* the gas-phase dissociative ionization e⁻ + GaCl2(NC4H8) → GaCl2⁺ + NC4H8 + 2 e⁻, ligand: pyrrolidino: B2GP-PLYP-D3(BJ)//ωB97X-D3(BJ) (remark: not checked against measurements) thermodynamic threshold (T = 0 K) 11.31 eV
* reaction CH2SiH3(g) + e⁻ → SiH2CH2⁺(g) + H⁻(g) + e⁻, parent molecule: silylmethyl radical: PBE0-D3(BJ)//ωB97X-D3(BJ) (remark: not checked against measurements) thermodynamic threshold (T = 0 K) 10.42 eV
* gas-phase electron-impact dissociative ionization e + BF3(NH3) → BF3⁺ + NH3 + 2e: B2GP-PLYP-D3(BJ)//ωB97X-D3(BJ) (remark: not checked against measurements) thermodynamic threshold (T = 0 K) 16.27 eV
* gas-phase dissociative ionization e⁻ + IrCp(C4H6) → IrCp + 1,3-C4H6⁺ + 2 e⁻, ligand: butadiene: B2GP-PLYP-D3(BJ)//ωB97X-D3(BJ) (remark: not checked against measurements) thermodynamic threshold (T = 0 K) 13.82 eV
* e + RuH2(CO) → H + RuH(CO)+ + 2e (dissociative ionization, gas phase): PBE0-D3(BJ)//ωB97X-D3(BJ) (remark: not checked against measurements) thermodynamic threshold (T = 0 K) 10.80 eV
* dissociative ionization of gaseous HfFCl3 into HfCl3 + F⁺ + 2 e⁻ by electron impact: PBE0-D3(BJ)//ωB97X-D3(BJ) (remark: not checked against measurements) thermodynamic threshold (T = 0 K) 24.14 eV
* gas-phase dissociative ionization e⁻ + HfCpBr2 → HfCpBr + Br⁺ + 2 e⁻: PBE0-D3(BJ)//ωB97X-D3(BJ) (remark: not checked against measurements; a ground state's spin is unsure) thermodynamic threshold (T = 0 K) 16.36 eV
* gas-phase dissociative electron attachment e⁻ + Hf(MeCp)(NMe2)2 → Hf(NMe2)2 + MeCp⁻: PBE0-D3(BJ)//ωB97X-D3(BJ) (remark: not checked against measurements) thermodynamic threshold (T = 0 K) 2.63 eV
* Br-loss channel forming CClI2⁻ in DEA to gaseous CClBrI2: B2GP-PLYP-D3(BJ)//ωB97X-D3(BJ) (remark: not checked against measurements) thermodynamic threshold (T = 0 K) -0.05 eV
* reaction CCl2(g) + e⁻ → CCl⁺(g) + Cl⁻(g) + e⁻: PBE0-D3(BJ)//ωB97X-D3(BJ) (remark: not checked against measurements) thermodynamic threshold (T = 0 K) 8.91 eV
* gas-phase dissociative ionization e⁻ + ZrCl2(NMe2)2 → ZrCl(NMe2)2⁺ + Cl + 2 e⁻: r2SCAN-D4//ωB97X-D3(BJ) (remark: not checked against measurements) thermodynamic threshold (T = 0 K) 11.14 eV
* gas-phase dissociative electron attachment e⁻ + AsH2(NHtBu) → AsH2 + NHtBu⁻: ωB97M-V//ωB97X-D3(BJ) (remark: not checked against measurements) thermodynamic threshold (T = 0 K) 1.76 eV
* F-loss channel forming AlH⁻ in DEA to gaseous AlHF: r2SCAN-D4//ωB97X-D3(BJ) (remark: not checked against measurements) thermodynamic threshold (T = 0 K) 5.13 eV
* N-loss channel forming CH2⁻ in DEA to gaseous H2CN, parent molecule: methaniminyl radical: r2SCAN-D4//ωB97X-D3(BJ) (remark: not checked against measurements) thermodynamic threshold (T = 0 K) 5.70 eV
* gas-phase dissociative ionization e⁻ + pyrrole → C4H4N⁺ (SMILES C1=C[N]C=C1) + H + 2 e⁻: r2SCAN-D4//ωB97X-D3(BJ) (remark: a ground state's spin is unsure) thermodynamic threshold (T = 0 K) 13.25 eV
* gas-phase ion-pair formation e⁻ + SiH2(NEt2) → SiH(NEt2)⁺ + H⁻ + e⁻: ωB97M-V//ωB97X-D3(BJ) (remark: not checked against measurements) thermodynamic threshold (T = 0 K) 9.13 eV